Computed values

According to LDA, the (01-18) surface of InPbO2 (No. 166) has a work function of 3.93 eV.

At the r2SCAN+rVV10 level, Sc2GeTe (No. 166) shows a bulk modulus of 74 GPa.

At the r2SCAN+U level, Sr7MgW16O48 (C2/m) shows a formation energy of -2.44 eV per atom.

According to r2SCAN, Pt3Ac (No. 221) has a formation energy of -0.75 eV per atom.

At the r2SCAN level, the (100) surface of Mg7Sc16CrO32 (P-43m) shows an ionization energy of 3.15 eV.

At the r2SCAN level, PtGe64 (No. 166) shows a density of 5.43 g/cm³, an energy above competing phases of 40 meV/atom and a cohesive energy of 3.88 eV/atom.

According to r2SCAN, Dy2TeS2 (No. 71) has an electron mass in the lightest direction of 0.21 mₑ, an electron mass in the heaviest direction of 1.27 mₑ, an electrons' distance to the next band at their edge of 0.61 eV, an electrons' least distance to the next band, among the states near their edge of 0.46 eV, a distance from the electrons' edge to the other spin's of 0.00 eV and a hole mass in the lightest direction of 0.26 mₑ.

At the HSE06 level, Nb8Cu2O21 (No. 12) shows a magnetic moment of 0.00 μB per atom.

At the r2SCAN+rVV10 level, Sc4Ga2O (I4/mmm) shows a density of 4.34 g/cm³, an energy above competing phases of 43 meV/atom, a cohesive energy of 5.05 eV/atom and a states at Fermi level of 0.22 per eV per atom.

According to r2SCAN, a H interstitial defect in Al3V12C8 (No. 193) has a binding energy of one added H atom of 0.26 eV, a volume that one added H atom takes up of 0.1 Å³ and a change of the cell's net moment with one H atom added of 0.00 μB.

According to r2SCAN, the (001) surface of FeCaSi (No. 129) has a surface energy of 0.49 J/m².

At the r2SCAN+rVV10 level, NaLuTe2 (R-3m) shows a shear modulus of 24 GPa and a Young's modulus of 58 GPa.